First-principles data

the aqueous equilibrium [Zn(H2O)6]²⁺ + C4H2O4²⁻ ⇌ [Zn(C4H2O4)(H2O)5] + H2O, ligand, in any protonation state: maleate; PBE0-D3(BJ)/SMD//B3LYP-D4 with 12 explicit outer waters (remark: the same calculation in ωB97M-V/SMD missed its lab check; the method's mean absolute error on like measurements is 2.2 log units); log10 of the binding constant at 25 °C 7.0
macedonite (lead titanate), cobalt replacing lead, dopant-favourable growth limit, (Δμ_Co, Δμ_Pb) = (0, -0.26) eV with respect to the elements; r²SCAN with HSE06 band edges (remark: not checked against measurements); formation energy with Fermi level at valence band top (charge +1) -0.27 eV; formation energy with Fermi level at valence band top (charge 0) 1.01 eV; formation energy with Fermi level at valence band top (charge -1) 3.37 eV; formation energy with Fermi level in mid gap 1.01 eV
one H2S molecule on free-standing monolayer h-BN with a triangular nine-atom hole (six B and three N) whose 9 rim atoms each carry one H; r²SCAN+rVV10; zero-point correction to the energy relative to the free gas (at the transition state for passing through) 0.059 eV
diamond cubic silicon, hydrogen interstitial next to silver at a substitutional site, charge -1, spin 1/2, about Cs symmetry, nucleus: Ag with 1 H at 1.76 Å and 4 Si at 2.36 to 2.79 Å, part of the defect, 2.45 Å from the atom with the most spin; DD-PBE0 on HSE06 geometries (remark: transition-metal guests' couplings missed their lab check; not fully relaxed; the orbital term is left out, and may be large); isotropic ¹⁰⁷Ag hyperfine coupling a 13.2 MHz; axial ¹⁰⁷Ag hyperfine coupling b (A∥ = a + 2b) -15.8 MHz
quartz (silica) (space group P3221), iridium interstitial, energetically preferred configuration in each charge state; HSE06 hybrid DFT (remark: the supercell may bias an open shell's anisotropy; not checked against measurements); lowest principal value of the elastic dipole (positive if it expands the crystal) (charge +2, Fermi level at the valence band top) -4.8 eV; middle principal value of the elastic dipole (positive if it expands the crystal) (charge +2, Fermi level at the valence band top) 3.5 eV; highest principal value of the elastic dipole (positive if it expands the crystal) (charge +2, Fermi level at the valence band top) 6.1 eV
carbon (space group Fd-3m), tensile loading in the [110] direction, uniaxial stress state; r2SCAN meta-GGA; transverse strain (perpendicular to the load and to [001], at 15% tensile strain) -0.3 %; transverse strain (perpendicular to the load and to [001], at 17.5% tensile strain) -0.4 %
am-InGaZnO4, O atom (bonded to 2 In and 1 Ga; 2.95 Å from the defect) at an O vacancy (charge 0; the missing O was bonded to 1 In and 3 Zn; nearest metals In at 1.6 Å, Zn at 1.8 Å, Zn at 2.2 Å, Zn at 2.6 Å and In at 3.2 Å); r2SCAN meta-GGA (remark: such values missed their lab check; a learned potential made the glass); quadrupole coupling C_Q of ¹⁷O -3.29 MHz; field-gradient asymmetry η 0.71
the aqueous cleavage of the W-O bond of WO2(OH)-OWO2OH (a cluster model of WO3) by OH⁻, 6 further explicit waters, etchant at 1 mol/L, hydrolysis; ωB97M-V/SMD//B3LYP-D4 (remark: this method missed its lab check; includes the metal's uptake of water; the metal may hold too few waters; forms with a further bridge, which can be much lower, were left out); Gibbs energy of the reactant complex relative to the separated reactants (25 °C) -94.0 kJ/mol; Gibbs energy of the transition state relative to the separated reactants (W-O breaks, 25 °C) -77.7 kJ/mol; Gibbs energy of the product complex relative to the separated reactants (25 °C) -85.3 kJ/mol
gas-phase reaction Pt(CH2CHCH2)2 + N2H4 → Pt(CH2CHCH2)(NH2NH) + CH3CHCH2; transition-state theory with Eckart tunneling on ωB97M-V//ωB97X-D3(BJ) (remark: this method missed its lab check on rates); log10 of the rate constant in cm³ molecule⁻¹ s⁻¹ (100 °C, high-pressure limit) -23.1; log10 of the rate constant in cm³ molecule⁻¹ s⁻¹ (200 °C, high-pressure limit) -21.3; log10 of the rate constant in cm³ molecule⁻¹ s⁻¹ (300 °C, high-pressure limit) -20.0; log10 of the rate constant in cm³ molecule⁻¹ s⁻¹ (400 °C, high-pressure limit) -19.1
Si-doped GaAs (F-43m, 6.9×10²⁰ cm⁻³, 3.12% of Ga sites substituted), periodic charge-neutral doping, pristine r2SCAN lattice constants, SOC not included; r2SCAN meta-GGA (remark: the same calculation in HSE06 missed its lab check); computed change in the band gap (undoped host with as many electrons in jellium) -0.004 eV
antipolar orthorhombic (Pbca) Hf0.5Zr0.5O2 with Sc on 6.25% of the cation sites and compensating vacancies on 1.56% of the O sites, clamped to the polar phase's (111) plane at -1% biaxial strain, in its own lowest orientation, one quasi-random Hf15Zr15Sc2O63 cell; DFT-LDA (remark: not checked against measurements); shortest edge of the pseudocubic cell 4.952 Å; middle edge of the pseudocubic cell 5.017 Å; longest edge of the pseudocubic cell 5.163 Å
cation-deficient wurtzite GaN with 6.25% of cation sites vacant to compensate Ge on 18.8% of cation sites, zero stress, one Ga36Ge9N48 SQS supercell, coherent switching path through the planar layered-hexagonal structure; DFT (PBEsol) (remark: the same calculation in r2SCAN+rVV10 missed its lab check; real films switch at far lower fields); intrinsic coercive field from the path's steepest slope (forward) 36.6 MV/cm; intrinsic coercive field from the path's steepest slope (backward) 35.9 MV/cm
baddeleyite-type hafnium oxide, sulfur replacing oxygen, O site with Hf coordination number 3 and average bond distance 2.08 Å, supercell moment 0 μB for charge 0, 1 μB for charge -1; HISS (remark: such values missed their lab check); relaxation energy (charge 0, from the geometry of charge -1) 1.00 eV; Huang Rhys factor (charge 0, from the geometry of charge -1) 26; effective phonon energy (charge 0, along the 0/-1 configuration coordinate) 32 meV; effective phonon energy (charge -1, along the 0/-1 configuration coordinate) 28 meV
gas-phase reaction CF2CO → CF2 + CO; ωB97M-V//PBE0-D3(BJ) (remark: not checked against measurements); reaction enthalpy at 298 K 2.5 kJ/mol
GeSi3 (space group P-4m2), Ta on Ge's site, an ordered alloy; G₀W₀@r²SCAN + r²SCAN relaxation energies (remark: spin-orbit coupling matters here, and is left out; less sure for a partly filled d or f shell; not converged with the cell's size; not checked against measurements); transition level above valence band (+1/0) 0.26 eV
Ge-doped InP (F-43m, 7.3×10²⁰ cm⁻³, 3.7% of P sites substituted), neutral dopant repeated periodically, cell clamped at the dopant-free r2SCAN+rVV10 lattice, SO coupling ignored; LAK on r²SCAN geometries (remark: not checked against measurements; its carriers are neither clearly free nor bound); magnetic moment per dopant 0.14 μB; magnetic moment on Ge 0.03 μB; magnetic moment on Ge's neighbors 0.01 μB
W on Mo's site beside O on S's site in free-standing monolayer 2H-MoS2; rev-vdW-DF2 (remark: not checked against measurements); formation energy when neutral (from bcc W, O2 gas, bcc Mo and α-S) -1.26 eV
gas-phase reaction La(OtBu)3 → La(OH)(OtBu)2 + Me2C=CH2; transition-state theory on CCSD(T)//PBE0-D3(BJ) (remark: not checked against measurements); log10 of the high-pressure rate constant in s⁻¹ (200 °C) -17.0; log10 of the high-pressure rate constant in s⁻¹ (300 °C) -11.6; log10 of the high-pressure rate constant in s⁻¹ (400 °C) -7.9
Pca2₁ HfO2 with 3.12% Sr on cation sites, compensated by vacancies on 1.56% of O sites, ε_biax = +2%, (001) film, one Hf31SrO63 SQS, monodomain, axes: 1 long, 3 along P (P = 0 in fluorite); r2SCAN meta-GGA (remark: not checked against measurements); elastic constant C11 190 GPa; elastic constant C22 353 GPa; elastic constant C33 346 GPa; elastic constant C23 99 GPa; elastic constant C13 45 GPa; elastic constant C12 50 GPa
non-crystalline In-Ga oxide of metal composition In:Ga = 2:1, Ga atom (bonded to 4 O; 3.43 Å from the defect) at an O vacancy (charge +2; the missing O was bonded to 2 In and 2 Ga; nearest metals Ga at 2.2 Å, In at 2.6 Å, In at 2.7 Å, Ga at 2.7 Å and Ga at 3.4 Å); LAK on r²SCAN geometries (remark: such values missed their lab check; a learned potential made the glass); quadrupole coupling C_Q of ⁷¹Ga 13.5 MHz
amorphous In-Zn oxide (In:Zn = 5:1), O atom (bonded to 4 In at 2.09 to 2.21 Å), defect-free, quenched sample 2; LAK on r²SCAN geometries (remark: such values missed their lab check; a learned potential made the glass); quadrupole coupling C_Q of ¹⁷O 2.20 MHz
bare Ru(0001), reaction Hf(OiPr)4 → Hf(OiPr)3* + OiPr* (Hf(OiPr)4 = tetraisopropoxohafnium) at a full inhibitor layer of butanethiol (bound by BuSH → C4H9S* + ½ H2; 5.7 per nm²), less one molecule per cell,, 1.57 nm² cell, gas at 10 Pa; transition-state theory on r²SCAN+rVV10 (remark: not checked against measurements; from a constrained structure, not a true saddle; with estimated vibrations); log10 of the prefactor of the reaction from the adsorbed state in s⁻¹ (250 °C) 10.7; log10 of the rate constant of the reaction from the adsorbed state in s⁻¹ (250 °C) -28.5
gas-phase reaction BBr3(py) → BBr3 + pyridine, py: pyridine; a collision-limit estimate on ωB97M-V//PBE0-D3(BJ) (remark: not checked against measurements); log10 of an upper bound on the high-pressure rate constant in s⁻¹ (200 °C) 5.3; log10 of an upper bound on the high-pressure rate constant in s⁻¹ (300 °C) 7.6; log10 of an upper bound on the high-pressure rate constant in s⁻¹ (400 °C) 9.3
amorphous InGaZnO_x (In/Ga/Zn molar ratio 2/1/1), without defects; HSE06 ΔSCF on r²SCAN geometries (remark: such values missed their lab check; a learned potential made the glass); change in the mean binding-energy difference O 1s less Ga 2p (relative to crystalline β-Ga2O3, mean over 7 quenched samples) -0.35 eV; change in the mean binding-energy difference O 1s less Ga 2p (relative to crystalline β-Ga2O3, lowest of 7 quenched samples) -0.44 eV; change in the mean binding-energy difference O 1s less Ga 2p (relative to crystalline β-Ga2O3, highest of 7 quenched samples) -0.25 eV; scatter (1σ) of the change in the mean binding-energy difference O 1s less Ga 2p (over 7 quenched samples) 0.07 eV; change in the mean binding-energy difference O 1s less In 3d (relative to crystalline In2O3, mean over 7 quenched samples) 0.00 eV; change in the mean binding-energy difference O 1s less In 3d (relative to crystalline In2O3, lowest of 7 quenched samples) -0.05 eV
amorphous InGaZnO_x (In/Ga/Zn molar ratio 2/1/3), H atom (neighbours Zn at 1.70 Å (which has 3 O), In at 2.02 Å (4 O), In at 2.32 Å (5 O); nearest O at 2.72 and 2.92 Å) at an O vacancy holding one H (charge 0; as H on metal; the missing O was bonded to 2 In and 1 Zn; nearest metals Zn at 1.8 Å, In at 2.1 Å, In at 2.3 Å, In at 3.4 Å and Zn at 3.4 Å); LAK on r²SCAN geometries (remark: a learned potential made the glass; it may ionize in a larger cell; this form is never the stable one in HSE06); net s spin on the atom (in its PAW sphere) 0.023 electrons
rutile TiO2 with 2 Ga for Ti and 1 O vacancy in 16 formula units, lowest arrangement found, stress-free, space group Cm; HSE06 on r²SCAN+rVV10 geometries (remark: not checked against measurements); computed band gap 3.53 eV
substitutional Ni on the Se site in freestanding 2H-MoSe2 monolayer; r²SCAN+rVV10 (remark: such values missed their lab check); transition level above valence band (+1/0) -0.22 eV; transition level below conduction band (+1/0) 1.79 eV; transition level relative to the vacuum level (+1/0) -5.80 eV; transition level above valence band (0/-1) 1.46 eV; transition level below conduction band (0/-1) 0.11 eV; transition level relative to the vacuum level (0/-1) -4.12 eV
F_i defect in a W(001)–orthorhombic Hf0.5Zr0.5O2–W(001) heterostructure, 1.9 Å from the outermost electrode layer at interface 1, areal density 7.5×10¹³ cm⁻²; LAK (remark: one site in one model; far spins add noise; not checked against measurements); formation energy at the electrode's Fermi level (against F2 molecules) -4.59 eV
antipolar orthorhombic (Pbca) ZrO2 with La on 6.25% of the cation sites and compensating vacancies on 1.56% of the O sites, with the dopants filling adjacent cation planes in turn, normal to the polar phase's c axis, no applied stress or strain, modeled with a Zr30La2O63 cell; r²SCAN+rVV10 (remark: not checked against measurements); shortest edge of the pseudocubic cell 5.067 Å; middle edge of the pseudocubic cell 5.119 Å; longest edge of the pseudocubic cell 5.281 Å
bare Mo(110), reaction C4H10O3P* → C4H9* + HO3P* at a full inhibitor layer of butylphosphonic acid (bound by BuPO3H2 → PC4H10O3* + ½ H2; 5.9 per nm²), 1.54 nm² cell; r²SCAN+rVV10 (remark: a structure isn't fully relaxed; other bonds change too); P-C distance at the transition state (a bond that the reaction breaks) 2.56 Å; lower bound on the transition state's imaginary frequency 123 cm-1
non-crystalline Ga-Zn oxide of metal composition Ga:Zn = 1:5, Zn atom (bonded to 4 O; 3.12 Å from the defect) at interstitial H (charge +1; as a hydroxyl; nearest metals Zn at 2.4 Å, Zn at 2.6 Å, Zn at 2.6 Å, Zn at 3.0 Å and Ga at 3.0 Å); r2SCAN meta-GGA (remark: such values missed their lab check; a learned potential made the glass); quadrupole coupling C_Q of ⁶⁷Zn 21.7 MHz; field-gradient asymmetry η 0.47
Ga1 Hf1 Ni1 (space group P-62m), geometry optimized at the r²SCAN level; r²SCAN + Boltzmann transport with a constant mean free path (remark: this method missed its lab check; may not be converged; so anisotropic that a polycrystal's value can lie far from the mean; numerically unsure, as it hardly conducts in one direction); apparent carrier density from the size of the mean Hall coefficient at 295 K 0.329 ×10²² cm⁻³